| crystal | case | method | median free path (heat carriers) [nm] | median speed (heat carriers) [km/s] | median lifetime (heat carriers) [ps] |
|---|---|---|---|---|---|
| wurtzite cadmium telluride | temp. 300 K | r2SCAN+rVV10 | 84 | 1.4 | 46 |